r²SCAN+U run on MnTiWO6 [P-31c] finished: gap slope with pressure = -51.7 meV/GPa, theoretical gap slope with log volume = 6.28 eV, theoretical least direct gap slope with log volume = 6.28 eV, log moment slope with log volume = 0.13, hydrostatic bulk modulus = 121 GPa
r²SCAN run on Sr-hardystonite (strontium zinc silicate) finished: gap slope with pressure = 42.5 meV/GPa, theoretical gap slope with log volume = -4.15 eV, theoretical least direct gap slope with log volume = -4.35 eV, hydrostatic bulk modulus = 97.6 GPa
r²SCAN+rVV10 run on BiSb3Se6 [P21/m] finished: gap slope with pressure = -10.5 meV/GPa, theoretical gap slope with log volume = 0.29 eV, hydrostatic bulk modulus = 27.8 GPa
r²SCAN run on Ba3Mg2O14Si4Sr [Cm] finished: gap slope with pressure = 63.2 meV/GPa, theoretical gap slope with log volume = -5.75 eV, theoretical least direct gap slope with log volume = -5.50 eV, hydrostatic bulk modulus = 91.0 GPa
r²SCAN+rVV10 run on F2O2Te [P4/mmm] finished: gap slope with pressure = -7.6 meV/GPa, theoretical gap slope with log volume = 0.14 eV, theoretical least direct gap slope with log volume = -0.14 eV, hydrostatic bulk modulus = 18.2 GPa
r²SCAN+rVV10 run on AgO8S2Te [C2/m] finished: gap slope with pressure = 18.1 meV/GPa, theoretical gap slope with log volume = -0.53 eV, theoretical least direct gap slope with log volume = -0.31 eV, log moment slope with log volume = 0.16, hydrostatic bulk modulus = 29.2 GPa
r²SCAN+U run on LiO6Si2Ti clinopyroxene [C2/c] finished: gap slope with pressure = -20.4 meV/GPa, theoretical gap slope with log volume = 2.44 eV, theoretical least direct gap slope with log volume = 2.57 eV, log moment slope with log volume = 0.09, hydrostatic bulk modulus = 120 GPa
r²SCAN+U run on Cr2O6VZn [P1] finished: gap slope with pressure = -7.8 meV/GPa, theoretical gap slope with log volume = 1.62 eV, theoretical least direct gap slope with log volume = 1.75 eV, log moment slope with log volume = 0.23, hydrostatic bulk modulus = 209 GPa
r²SCAN+U run on cobalt tellurite [Pnma] finished: gap slope with pressure = -5.6 meV/GPa, theoretical gap slope with log volume = 0.56 eV, theoretical least direct gap slope with log volume = 0.56 eV, log moment slope with log volume = 0.07, hydrostatic bulk modulus = 99.9 GPa
r²SCAN+rVV10 run on C14H12CuN2O8S2 [P-1] finished: gap slope with pressure = -50.7 meV/GPa, theoretical gap slope with log volume = 0.77 eV, theoretical least direct gap slope with log volume = 0.70 eV, hydrostatic bulk modulus = 15.1 GPa
r²SCAN+U run on BaF8Sr2V [P2/m] finished: gap slope with pressure = 4.9 meV/GPa, theoretical gap slope with log volume = -0.34 eV, theoretical least direct gap slope with log volume = -0.40 eV, log moment slope with log volume = 0.04, hydrostatic bulk modulus = 69.5 GPa
r²SCAN+rVV10 run on BiNSr4Te [I4mm] finished: gap slope with pressure = -53.1 meV/GPa, theoretical gap slope with log volume = 2.22 eV, theoretical least direct gap slope with log volume = 2.72 eV, hydrostatic bulk modulus = 41.8 GPa
r²SCAN+rVV10 run on C6H9BrN2O6P2 [P-1] finished: gap slope with pressure = -18.4 meV/GPa, theoretical gap slope with log volume = 0.33 eV, theoretical least direct gap slope with log volume = -0.48 eV, hydrostatic bulk modulus = 17.8 GPa
r²SCAN+U run on Bi2Fe2Ga2O9 [Pbam] finished: gap slope with pressure = -0.9 meV/GPa, theoretical gap slope with log volume = 0.08 eV, theoretical least direct gap slope with log volume = 0.03 eV, log moment slope with log volume = 0.03, hydrostatic bulk modulus = 93.9 GPa
r²SCAN run on CaMgSe2 [P4/mmm] finished: gap slope with pressure = 24.2 meV/GPa, theoretical gap slope with log volume = -1.39 eV, theoretical least direct gap slope with log volume = -3.65 eV, hydrostatic bulk modulus = 57.4 GPa
r²SCAN+U run on CoMn3O8 [P63mc] finished: gap slope with pressure = -14.4 meV/GPa, theoretical gap slope with log volume = 2.24 eV, theoretical least direct gap slope with log volume = 2.16 eV, log moment slope with log volume = 0.61, hydrostatic bulk modulus = 156 GPa
r²SCAN run on B4H16KYb [C2/c] finished: gap slope with pressure = -27.2 meV/GPa, theoretical gap slope with log volume = 0.16 eV, theoretical least direct gap slope with log volume = 0.13 eV, hydrostatic bulk modulus = 5.9 GPa
r²SCAN+rVV10 run on C13H12O2 [P-1] finished: gap slope with pressure = -165 meV/GPa, theoretical gap slope with log volume = 2.09 eV, theoretical least direct gap slope with log volume = 2.02 eV, hydrostatic bulk modulus = 12.6 GPa
r²SCAN+U+rVV10 run on C2H7FeO8P [P21/c] finished: gap slope with pressure = -40.4 meV/GPa, theoretical gap slope with log volume = 1.78 eV, theoretical least direct gap slope with log volume = 1.71 eV, log moment slope with log volume = 0.00, hydrostatic bulk modulus = 44.0 GPa
r²SCAN run on F6GaInSr [P312] finished: gap slope with pressure = -284 meV/GPa, theoretical gap slope with log volume = 5.99 eV, theoretical least direct gap slope with log volume = 5.68 eV, hydrostatic bulk modulus = 21.1 GPa
r²SCAN+U run on Sr2Mn3O8 [C2/m] finished: gap slope with pressure = 21.5 meV/GPa, theoretical gap slope with log volume = -2.87 eV, theoretical least direct gap slope with log volume = -2.89 eV, log moment slope with log volume = 0.42, hydrostatic bulk modulus = 133 GPa
r²SCAN+U run on F6MnW [R-3] finished: gap slope with pressure = 21.1 meV/GPa, theoretical gap slope with log volume = -0.31 eV, theoretical least direct gap slope with log volume = 0.09 eV, log moment slope with log volume = 0.01, hydrostatic bulk modulus = 14.6 GPa
r²SCAN run on Sr2HfO4 [Pbam] finished: gap slope with pressure = 13.7 meV/GPa, theoretical gap slope with log volume = -1.66 eV, theoretical least direct gap slope with log volume = -1.66 eV, hydrostatic bulk modulus = 121 GPa
r²SCAN+rVV10 run on LaGaTe2 [P21/m] finished: gap slope with pressure = -27.7 meV/GPa, theoretical gap slope with log volume = 1.39 eV, theoretical least direct gap slope with log volume = 1.30 eV, hydrostatic bulk modulus = 50.2 GPa
r²SCAN+rVV10 run on Zn(IO3)2·2H2O [P-1] finished: gap slope with pressure = -53.5 meV/GPa, theoretical gap slope with log volume = 1.84 eV, theoretical least direct gap slope with log volume = 1.04 eV, hydrostatic bulk modulus = 34.3 GPa
r²SCAN run on CoDy8Ga3 [P63mc] (remark: 4f levels left out; 4f moments left out) finished: gap slope with pressure = -10.0 meV/GPa, theoretical gap slope with log volume = 0.57 eV, theoretical least direct gap slope with log volume = 0.57 eV, log moment slope with log volume = 14.8, hydrostatic bulk modulus = 57.2 GPa
r²SCAN+U run on 12H-Ba6Mn2Na2O17Ru2 finished: gap slope with pressure = -11.7 meV/GPa, theoretical gap slope with log volume = 0.94 eV, theoretical least direct gap slope with log volume = 0.86 eV, log moment slope with log volume = 0.27, hydrostatic bulk modulus = 80.0 GPa
r²SCAN+rVV10 run on C15H9ClO [P21] finished: gap slope with pressure = -173 meV/GPa, theoretical gap slope with log volume = 2.10 eV, theoretical least direct gap slope with log volume = 2.11 eV, hydrostatic bulk modulus = 12.1 GPa
r²SCAN run on Ga3InO6 [P-1] finished: gap slope with pressure = 45.9 meV/GPa, theoretical gap slope with log volume = -7.46 eV, theoretical least direct gap slope with log volume = -7.56 eV, hydrostatic bulk modulus = 163 GPa
r²SCAN run on Na3POS3 [Cmc21] finished: gap slope with pressure = 80.2 meV/GPa, theoretical gap slope with log volume = -2.40 eV, theoretical least direct gap slope with log volume = -2.40 eV, hydrostatic bulk modulus = 30.0 GPa
r²SCAN+rVV10 run on AgCaTe3Y [Pnma] finished: gap slope with pressure = -34.4 meV/GPa, theoretical gap slope with log volume = 1.39 eV, theoretical least direct gap slope with log volume = 1.39 eV, hydrostatic bulk modulus = 40.5 GPa
r²SCAN run on orthorhombic perovskite sodium magnesium hydride finished: gap slope with pressure = 117 meV/GPa, theoretical gap slope with log volume = -4.75 eV, theoretical least direct gap slope with log volume = -4.75 eV, hydrostatic bulk modulus = 40.6 GPa